Simulation summary

HSE06 on r2SCAN geometries predicts that a Zn atom (bonded to 4 O; 2.46 Å from the defect) at interstitial H (charge +1; as a hydroxyl; nearest metals Zn at 2.5 Å, In at 2.5 Å, Ga at 2.5 Å, Zn at 2.6 Å and In at 2.7 Å) in a-InGaZnO (In:Ga:Zn = 1:3:2) (remark: such values missed their lab check; a learned potential made the glass) has a C_Q (e²qQ/h) of ⁶⁷Zn of 48.1 MHz.

r2SCAN meta-GGA predicts that a Zn atom (bonded to 4 O; 2.78 Å from the defect) (the lower in coupling of 2 such) at interstitial H (charge +1; as a hydroxyl; nearest metals Zn at 2.5 Å, In at 2.5 Å, Zn at 2.8 Å, In at 2.8 Å and Zn at 2.8 Å) in a-InGaZnO (In:Ga:Zn = 1:3:6) (remark: such values missed their lab check; a learned potential made the glass) has a C_Q (e²qQ/h) of ⁶⁷Zn of 32.8 MHz and a quadrupolar asymmetry parameter η_Q of 0.14.

r2SCAN meta-GGA gives a Zn atom (bonded to 5 O; to 4 O without the defect; 3.44 Å from the defect) at interstitial H (charge +1; as a hydroxyl; nearest metals Ga at 2.4 Å, Zn at 2.6 Å, Ga at 2.6 Å, Ga at 3.1 Å and Zn at 3.1 Å) in amorphous InGaZnO4 (remark: such values missed their lab check; a learned potential made the glass) a C_Q (e²qQ/h) of ⁶⁷Zn of 34.2 MHz and a quadrupolar asymmetry parameter η_Q of 0.10.

LAK on r2SCAN geometries gives a Zn atom (bonded to 5 O; to 4 O without the defect; 3.96 Å from the defect) at an O vacancy holding two H (charge 0; as two H on metals; the missing O was bonded to 2 Ga and 1 Zn; nearest metals Ga at 1.7 Å, Zn at 1.9 Å, Ga at 2.9 Å, Zn at 3.4 Å and Zn at 3.6 Å) in amorphous Ga-Zn oxide (Ga:Zn = 1:5) (remark: such values missed their lab check; a learned potential made the glass; includes a lasting rearrangement of the glass) a C_Q (e²qQ/h) of ⁶⁷Zn of 13.5 MHz.

r2SCAN meta-GGA gives a Zn atom (bonded to 4 O at 1.93 to 2.05 Å) in a-InGaZnO (In:Ga:Zn = 2:1:2) (defect-free, quenched sample 1) (remark: such values missed their lab check; a learned potential made the glass) a C_Q (e²qQ/h) of ⁶⁷Zn of -21.1 MHz and a quadrupolar asymmetry parameter η_Q of 0.43.

r2SCAN meta-GGA predicts that a Zn atom (bonded to 4 O at 1.95 to 2.09 Å) in amorphous In-Ga-Zn oxide (In:Ga:Zn = 1:1:4) (defect-free, quenched sample 4) (remark: such values missed their lab check; a learned potential made the glass) has a C_Q (e²qQ/h) of ⁶⁷Zn of -18.1 MHz and a quadrupolar asymmetry parameter η_Q of 0.71.

r2SCAN meta-GGA gives a Zn atom (neighbours O at 1.95, 1.95, 1.98 and 1.99 Å; nearest metal Zn at 2.75 Å; 3.22 Å from the defect) at an O vacancy (charge +2; the missing O was bonded to 1 In, 2 Ga and 1 Zn; nearest metals In at 2.2 Å, Ga at 2.2 Å, Ga at 2.4 Å, Zn at 3.1 Å and Ga at 3.2 Å) in a-InGaZnO (In:Ga:Zn = 4:2:3) (remark: such values missed their lab check; a learned potential made the glass; the structure isn't a minimum in HSE06) a C_Q (e²qQ/h) of ⁶⁷Zn of 19.3 MHz and a quadrupolar asymmetry parameter η_Q of 0.67.

LAK on r2SCAN geometries gives a Zn atom (bonded to 4 O at 1.92 to 2.13 Å) in a-InGaZnO (In:Ga:Zn = 3:2:1) (defect-free, quenched sample 2) (remark: such values missed their lab check; a learned potential made the glass) a C_Q (e²qQ/h) of ⁶⁷Zn of 21.7 MHz.

HSE06 on r2SCAN geometries gives a Zn atom (bonded to 6 O; to 5 O without the defect; 3.92 Å from the defect) at interstitial H (charge +1; as a hydroxyl; nearest metals Ga at 2.2 Å, Ga at 2.5 Å, Ga at 2.7 Å, In at 2.8 Å and Ga at 3.3 Å) in a-InGaZnO (In:Ga:Zn = 2:2:1) (remark: such values missed their lab check; a learned potential made the glass) a C_Q (e²qQ/h) of ⁶⁷Zn of -24.1 MHz.

r2SCAN meta-GGA gives a Zn atom (bonded to 4 O at 1.94 to 2.02 Å) in amorphous In-Zn oxide (In:Zn = 1:1) (defect-free, quenched sample 4) (remark: such values missed their lab check; a learned potential made the glass) a C_Q (e²qQ/h) of ⁶⁷Zn of -14.4 MHz and a quadrupolar asymmetry parameter η_Q of 0.63.

HSE06 on r2SCAN geometries gives a Zn atom (neighbours O at 1.92, 2.05 and 2.05 Å; H at 1.66 Å; nearest metal Zn at 2.72 Å; 1.66 Å from the defect) at an O vacancy holding one H (charge -1; as H on metal; the missing O was bonded to 1 In and 3 Zn; nearest metals Zn at 1.8 Å, Zn at 2.2 Å, In at 2.3 Å, Zn at 2.5 Å and Zn at 3.1 Å) in amorphous In-Zn oxide (In:Zn = 1:5) (remark: such values missed their lab check; a learned potential made the glass; it may ionize in a larger cell; metals trap two of the electrons, and in HSE06 such forms are almost never as stable as charge +1) a C_Q (e²qQ/h) of ⁶⁷Zn of -12.6 MHz and a quadrupolar asymmetry parameter η_Q of 0.75.

r2SCAN meta-GGA predicts that a Zn atom (bonded to 4 O; 3.58 Å from the defect) at an O vacancy holding two H (charge 0; as two H on metals; the missing O was bonded to 1 In and 3 Zn; nearest metals Zn at 2.1 Å, Zn at 2.1 Å, Zn at 2.3 Å, In at 2.3 Å and Zn at 3.2 Å) in a-InZnO (In:Zn = 1:3) (remark: such values missed their lab check; a learned potential made the glass) has a C_Q (e²qQ/h) of ⁶⁷Zn of 22.4 MHz and a quadrupolar asymmetry parameter η_Q of 0.82.

r2SCAN meta-GGA gives a Zn atom (bonded to 4 O; to 5 O without the defect; 1.90 Å from the defect) at an O vacancy (charge 0; the missing O was bonded to 1 In, 1 Ga and 2 Zn; nearest metals Ga at 1.7 Å, In at 1.8 Å, Zn at 1.9 Å, Zn at 2.8 Å and Zn at 2.9 Å) in a-InGaZnO (In:Ga:Zn = 5:1:6) (remark: such values missed their lab check; a learned potential made the glass) a C_Q (e²qQ/h) of ⁶⁷Zn of -12.6 MHz and a quadrupolar asymmetry parameter η_Q of 0.68.

LAK on r2SCAN geometries predicts that a Zn atom (neighbours O at 1.97, 2.03 and 2.11 Å; H at 1.64 Å; nearest metal Zn at 2.77 Å; 1.64 Å from the defect) at interstitial H (charge -1; as H on metal; nearest metals Zn at 1.6 Å, Zn at 1.9 Å, Zn at 2.6 Å, Ga at 2.8 Å and Zn at 3.2 Å) in amorphous In-Ga-Zn oxide (In:Ga:Zn = 1:1:2) (remark: such values missed their lab check; a learned potential made the glass; usually not the lowest form at this charge) has a C_Q (e²qQ/h) of ⁶⁷Zn of 44.8 MHz and a quadrupolar asymmetry parameter η_Q of 0.28.

HSE06 on r2SCAN geometries predicts that a Zn atom (bonded to 3 O at 1.86 to 1.92 Å) in a-InGaZnO (In:Ga:Zn = 2:1:1) (defect-free, quenched sample 7) (remark: such values missed their lab check; a learned potential made the glass) has a C_Q (e²qQ/h) of ⁶⁷Zn of 52.3 MHz.

HSE06 on r2SCAN geometries predicts that a Zn atom (bonded to 4 O; 3.59 Å from the defect) at an O vacancy (charge 0; the missing O was bonded to 3 Ga; nearest metals Ga at 1.6 Å, Ga at 1.6 Å, Ga at 2.4 Å, Ga at 3.2 Å and Zn at 3.4 Å) in a-InGaZnO (In:Ga:Zn = 1:2:1) (remark: such values missed their lab check; a learned potential made the glass) has a C_Q (e²qQ/h) of ⁶⁷Zn of 12.2 MHz.